Simulation summary

In on Al's site near the interface of amorphous Al2O3 on bixbyite In2O3(001), 5.7 Å into the amorphous Al2O3 from interface 1, at a site bonded to 6 O
functional: HSE
remark: one site in one model
net spin moment (charge state 0): 0.00 μB
length of the In atom's shortest bond, to O (charge state 0): 1.955 Å
intrinsic atomic orbital (IAO) charge of the In atom (charge state 0): 1.29 e

HCl adsorbate on the Si-terminated (011) surface of PtSi (axis setting b < a < c) precovered with 10.1 Si atoms per nm², surface cell area 1.58 nm²
functional: optB88-vdW//rev-vdW-DF2
remark: the same calculation in rev-vdW-DF2 missed its lab check on clean surfaces
adsorption energy (negative if bound): -0.37 eV
change in adsorption energy from the clean surface (positive if weaker): -0.09 eV

pristine (110) facet of Ta, ordered monolayer of the carboxylic acid C13H10O2 (R-COOH → RCOO* + ½ H2, R = biphenyl-4-yl), grafting density 5.21 molecules/nm², 2 per simulation cell
functional: r²SCAN+rVV10 on rev-vdW-DF2 geometries
remark: not checked against measurements; a carboxylate has bent over, and binds through its carbon too
reaction energy per molecule (from the uncoated surface and the gas, negative if favourable): -3.81 eV

bare Al(111), C atom (in CO; bonded to O, and to 3 Al of the surface) of the adsorbed product of the step Co(C5H5)(CO)* → Co(C5H5)* + CO* (earlier: CoCp(CO)2 dissociates at its bond to CO), coverage 0.91 per nm²
functional: RPBE ΔSCF on r²SCAN+rVV10 geometries
remark: not checked against measurements; the product may have lower forms
core-level C 1s binding-energy shift (relative to C bonded to O and Co in gaseous CoCp(CO)2, after adding the adsorbate-free surface's work function): -4.11 eV

anatase (TiO$_2$), Zn$_{Ti}$, total magnetic moment 2 μB for q = +2 and 1 μB for q = +1
functional: HSE
remark: the same atoms are lower as another defect; the host itself traps this carrier about as well
transition level above valence band (+2/+1): 0.60 eV
transition level below conduction band (+2/+1): 3.08 eV

AlN, nearest-neighbor Si$_{Al}$–Li$_{Al}$ pair, charge 0, spin 1/2, about C1 symmetry, nucleus: Si with 4 N at 1.71 to 1.80 Å, part of the defect, 3.78 Å from the atom with the most spin
functional: r²SCAN on HSE06 geometries
remark: the isotropic part lacks core polarization
isotropic ²⁹Si hyperfine coupling a: 1.34 MHz
axial ²⁹Si hyperfine coupling b (A∥ = a + 2b): -0.24 MHz

H at an interstitial site in amorphous In-W-Zn oxide (In:W:Zn = 3:1:2 at. ratio), 155-atom model no. 3
functional: HSE06 (relaxed in HSE06)
remark: a learned potential made the glass; not checked against measurements; the RPA puts such levels lower in energy
transition level below conduction band (+1/-1, between each charge's most stable site, counting only the hydride at -1): -0.46 eV
transition level below conduction band (+1/-1, between each charge's most stable site): -0.09 eV

near-interface indium dangling bond (backed by two phosphorus atoms and one oxygen atom) in a stack of Al$_2$O$_3$ on indium-terminated InP(001), 0.4 Å into the InP from interface 2, the lower cation-terminated (001) face of InP against Al2O3, total charge 0, reaction: In-H + H2O → In-OH + H2
functional: RPBE + transition-state theory with a kT/h prefactor
remark: one path at one site in one model; an end point may not be fully relaxed; the path dips below its start; not checked against measurements
log10 of the zero-point-corrected forward rate per second (at 125 °C): 5.1
log10 of the zero-point-corrected forward rate per second (at 400 °C): 8.5

bixbyite In$_2$O$_3$, nearest-neighbor Mo$_{In}$–Ga$_{In}$ pair, charge-state-specific ground-state geometry
functional: DD-r²SCAN
remark: the supercell may bias an open shell's anisotropy; not checked against measurements
slope of the formation energy with tensile biaxial strain in the (001) plane (charge +1, Fermi level at the valence band top, minimum over orientations): 125 meV/%
slope of the formation energy with tensile biaxial strain in the (001) plane (charge +1, Fermi level at the valence band top, maximum over orientations): 143 meV/%
slope of the formation energy with tensile strain under uniaxial stress along [110] (charge +1, Fermi level at the valence band top, minimum over orientations): 33 meV/%
slope of the formation energy with tensile strain under uniaxial stress along [110] (charge +1, Fermi level at the valence band top, maximum over orientations): 62 meV/%

bare β-Ga2O3(010), C atom (bonded to 2 H, C and S) of intact adsorbed EtSH, coverage 0.73 per nm²
functional: r²SCAN on r²SCAN+rVV10 geometries
remark: the surface is metastable, as it has a lower form; at best metastable, as a reacted form is lower
Bader charge of C (ground state): -0.09 e
Bader charge of C (with the core hole, counting its charge): -1.08 e
adsorbate's gain of Bader electrons with the core hole (which overstates the charge transfer): 0.23

monoclinic ZrO2 (P21/c), Ni on Zr's site, charge +1, spin 1/2, about C1 symmetry, nucleus: Zr with 7 O at 2.04 to 2.26 Å, 4.23 Å from the atom with the most spin
functional: HSE
remark: hardly checked against measurements for such a metal; a lower, rearranged state exists; the isotropic part is numerically unsure by about 3 MHz; the isotropic part lacks core polarization
principal ⁹¹Zr hyperfine value (smallest in size): -0.46 MHz
principal ⁹¹Zr hyperfine value (middle in size): -0.57 MHz
principal ⁹¹Zr hyperfine value (largest in size): -1.37 MHz

TaN (P-6m2), P at a vacancy trap on the N sublattice, P adjacent to 6 Ta and 8 N, including the cost of creating the vacancy, PH$_3$ as P source with H$_2$ as by-product, elemental reservoir for the removed N
functional: RPBE on rescaled r²SCAN geometries
remark: not checked against measurements
solution energy (without zero-point energy): 2.71 eV
solution energy (with zero-point energy from r2SCAN): 2.58 eV

MoBr$_4$* → MoBr$_3$* + Br* on tetragonal MoSi$_2$(112), Si-terminated, 4.0 N(CH$_3$)$_2$ nm⁻² precoverage, surface cell area 1.24 nm²
functional: harmonic transition-state theory on r²SCAN+rVV10//rev-vdW-DF2
remark: the same calculation in rev-vdW-DF2 missed its lab check on clean surfaces' barriers; the surface itself rearranges; the layer rearranges into a higher form than its reference, and a lower one may exist; the path may rise further; only an estimate, as no saddle converged; may be too fast, as any rise to the separated fragments isn't counted
log10 of the reaction probability per collision from the gas (300 °C, if the layer doesn't block it): -10.5

Co-for-Si substitutional defect at the coincidence heterointerface between C54 TiSi$_2$(001) and Ti-terminated TiN(111), energetically most stable site, solute density 1 per 1.38 nm², commensurate at 7:19 surface cells, rotated through 4.2°, TiN lattice strained by -3.1% and -3.6%, axes labelled so a < b < c
functional: r²SCAN
remark: an idealized interface, with no sites tried inside the TiN; the host has moments that may be an artifact; the interface was relaxed in a higher electronic state
shortest Co-Si distance from the solute: 2.23 Å
shortest Co-Ti distance from the solute: 2.52 Å
Hirshfeld magnetic moment of the Co solute: 0.00 μB
Voronoi volume of the Co solute: 12.4 Å³

Cu (Fm-3m), cleavage fracture on a (111) plane decorated with Ru_Cu substitutional defects, ruthenium sheet concentration 18.09/nm², equivalent to 1 in each primitive planar cell, neutral supercell, split at an interlayer distance of 2.06 Å
functional: r²SCAN
traction (at a rigid opening of 0.25 Å): 23.1 GPa
traction (at a rigid opening of 0.45 Å): 27.5 GPa
traction (at a rigid opening of 0.65 Å): 26.1 GPa
traction (at a rigid opening of 0.9 Å): 21.3 GPa
traction (at a rigid opening of 1.4 Å): 11.9 GPa
traction (at a rigid opening of 2.2 Å): 4.25 GPa

freestanding (110)-oriented tetragonal HfO$_2$ (P42/nmc) thin film with a thickness of 6 cation layers, indexed with a = 3.6 Å, b = 3.6 Å, c = 5.2 Å, coverage of 2 NH$_3$ per 26 Å² on each surface
functional: HSE06 on r²SCAN+rVV10 geometries
remark: not checked against measurements; it may have no barrier to the lower form; sensitive to the arrangement of H; only metastable; the k-mesh can miss a band edge
ionisation energy (mean of both faces): 5.48 eV
electron affinity (mean of both faces): 0.68 eV
theoretical band gap (counting any surface states): 4.8 eV

Co diffusion along the Cu(111)/Al-terminated α-Al$_2$O$_3$(0001) coincidence interface, surface cell ratio 13:4, misorientation 13.9°, ε1 = -4.2% and ε2 = -4.2% in Al$_2$O$_3$
functional: GGA-PBEsol
remark: the same calculation in r2SCAN missed its lab check; an idealized interface; the cell's two interfaces act on each other across the thin layer
energy of the substitutional Co above the most stable state of Co there: 0.00 eV
energy of the Co interstitial or interstitialcy above the most stable state of Co there: 0.53 eV

HfB$_2$ (P6/mmm), La diffusion by exchange with a vacancy, Hf-site substitutional–vacancy pair, vacancy also on the Hf site
functional: PBEsol on r²SCAN geometries
remark: not checked against measurements; activation energies built on it missed their lab check
migration barrier (within the (001) plane): 6.39 eV
upper bound on the migration barrier (in all three dimensions): 9.66 eV
top of the highest hop in which the guest moves (above the lowest guest-vacancy pair): 3.56 eV

an intermediate of the gas-phase ligand exchange MoI4 + BCl3 → MoClI3 + BCl2I, triplet, with both the old and the new bonds
functional: r²SCAN-D4//ωB97X-D3(BJ)
remark: not checked against measurements
enthalpy at 298 K relative to the separated reactants: 28.2 kJ/mol

low-cristobalite SiO$_2$ (101) facet carrying trimethylsilyloxy groups at 2.4/nm² and OH at 2.4/nm², O atom (in a molecule with no bond to the surface; bonded to H and C; donating an H bond to O) of intact adsorbed tBuCOOH, adsorption density 0.61 nm⁻²
functional: r²SCAN ΔSCF on r²SCAN+rVV10 geometries
remark: its lab check passed, but had no case like this; one of several forms of this termination; at best metastable, as a reacted form is lower
core-level O 1s binding energy (from the vacuum level of the adsorbate-free surface, calibrated to one measured line): 538.46 eV
core-level O 1s binding-energy shift (relative to the substrate's own line): 1.20 eV
initial-state part of the O 1s shift (relative to the substrate's own line): 1.04 eV
final-state (screening) part of the O 1s shift (relative to the substrate's own line): 0.16 eV

alpha-quartz GeO$_2$, nearest-neighbor H$_{i}$–H$_{i}$ pair, charge state 0, C2 symmetry
functional: RPBE at r²SCAN's lattice
bond length H-H (at the defect): 0.737 Å

(10-14) facet of CoCl$_2$, reaction Co(dmae)2* → Co vacancy + Co(dmae)2(g) (dmae = 2-dimethylaminoethoxide) at a top Co atom (originally bonded to 5 Cl), 1.49 nm² surface cell
functional: r²SCAN+rVV10
remark: not checked against measurements
desorption energy of the etch product: 3.34 eV

aqueous ligand substitution [TaO(C$_2$H$_4$NO$_2$)(OH)$_3$]⁻ + C$_2$H$_5$NO$_2$ → [TaO(C$_2$H$_4$NO$_2$)$_2$(OH)$_2$]⁻ + H$_2$O, ligand, in any protonation state: glycinate
functional: ωB97M-V/SMD//B3LYP-D4 with no outer waters
remark: not checked against measurements, and ωB97M-V/SMD's mean absolute error on binding constants is 9.3 log units
log10 of the equilibrium constant at 25 °C: -0.2
standard Gibbs energy of reaction at 25 °C: 1.2 kJ/mol

hydroxylated α-Al$_2$O$_3$(0001) surface with 15.3 bridging OH groups per nm², C atom (in a molecule with no bond to the surface; bonded to 3 H and C; one of 6 alike) of intact adsorbed Mo(NtBu)2(NMe2)2, adsorption density 0.73 nm⁻²
functional: r²SCAN ΔSCF on r²SCAN+rVV10 geometries
remark: its lab check passed, but had no case like this
core-level C 1s binding energy (from the vacuum level of the adsorbate-free surface, calibrated to one measured line): 289.13 eV

amorphous indium-zinc oxide (5:1 In:Zn), O atom (of a hydroxyl; neighbours In at 2.23 Å (which has 5 O), In at 2.23 Å (5 O), In at 2.27 Å (6 O); H at 0.988 Å; 0.99 Å from the defect) at interstitial H (charge +1; as a hydroxyl; nearest metals In at 2.6 Å, In at 2.8 Å, In at 2.9 Å, In at 2.9 Å and In at 3.1 Å)
functional: HSE06 on r²SCAN geometries
remark: such values missed their lab check; a learned potential made the glass
quadrupole coupling C_Q of ¹⁷O: -5.34 MHz
field-gradient asymmetry η: 0.17

Al substituting for Ru at the Σ3 (111)[1-10] symmetric tilt grain boundary in CsCl-type RuAl, substituting for Ru 1.2 Å from the boundary plane, one antisite atom per 0.62 nm²
functional: r²SCAN
remark: not checked against measurements
segregation energy from a substitutional site in bulk RuAl (negative if bound): -0.40 eV

reaction of the F⁻ anion with Ge(OH)F$_2$–SiH$_3$ (model compound for SiGe) that cleaves the Ge–Si linkage in water, plus 3 explicit H2O, etchant conc. 1 M, proceeding associatively
functional: DLPNO-CCSD(T)/CBS//B3LYP-D4 plus ωB97M-V/SMD solvation
remark: this method missed its lab check; ωB97M-V's barriers for Ge and SiGe are far above those from measured etch rates
Gibbs energy barrier at 25 °C (largest rise from the reactants or any minimum reached first): 176.5 kJ/mol
log10 of the Eyring rate per bond in s⁻¹ (25 °C, 1 mol/L of etchant): -18.1

amorphous Al$_2$O$_3$ film with TaN(001) top and bottom electrodes, model's 25 Ta atoms bonded to six N in the electrode in a stack
functional: PBEsol on r²SCAN geometries
remark: atoms' shifts narrowly missed their lab check; one small model of the interface; the stack has a lower, rebuilt form
mean initial-state Ta 4f binding-energy shift (relative to the mean line inside the electrode): -0.08 eV
lowest initial-state Ta 4f binding-energy shift (relative to the mean line inside the electrode): -0.48 eV
highest initial-state Ta 4f binding-energy shift (relative to the mean line inside the electrode): 0.33 eV

ZnSe, nearest-neighbor H$_{i}$–In$_{Zn}$ pair, charge 0, C3v symmetry, local vibrational mode: the 2nd highest of 2, a bend or wag of H across its bond to In, 2-fold degenerate
functional: HSE06 at r²SCAN's lattice
harmonic wavenumber (64-site cell, one k-point): 695 cm-1

HfZrO4 (Pc), W on Hf's site next to Y on Hf's site, polar orthorhombic phase, Hf and Zr in alternate (001) planes, charge -1, spin 1, about C1 symmetry, nucleus: W with 7 O at 2.03 to 2.29 Å, part of the defect and with the most spin
functional: PBEsol on HSE06 geometries
remark: transition-metal guests' couplings missed their lab check; much of the isotropic part may be the PAW potential's error; the PAW potential made test molecules' isotropic parts too large; the orbital term is left out, and may be large; the isotropic part lacks core polarization
isotropic ¹⁸³W hyperfine coupling a: -111 MHz

H absorbed interstitially just under the (111) surface of Mo, H in its lowest-energy position at depths up to 2.15 Å, 1.9 atoms nm⁻²
functional: RPBE on rescaled rev-vdW-DF2 geometries
remark: the same calculation in rev-vdW-DF2 missed its lab check on pure metals
absorption energy (H taken from gaseous ½ H2, negative if exothermic): 0.62 eV
energy relative to H on the surface: 1.10 eV

Si$_2$N$_2$O (Cmc2$_1$), Fe$_{Si}$, total magnetic moment 4 μB for q = 0 and 5 μB for q = -1
functional: HSE06 + one-dimensional multiphonon theory
remark: from an extrapolated curve; near or past the s-wave limit, so it only shows fast capture; such values missed their lab check badly, and real capture can be far faster
direct multiphonon capture cross-section at 300 K (hole capture at charge -1): 1.1e-13 cm²
direct multiphonon capture cross-section at 150 K (hole capture at charge -1): 2e-13 cm²
direct multiphonon capture cross-section at 450 K (hole capture at charge -1): 8.9e-14 cm²
direct multiphonon capture coefficient at 300 K (hole capture at charge -1): 8.8e-07 cm³/s
activation energy of the capture cross-section near 300 K (hole capture at charge -1): -0.02 eV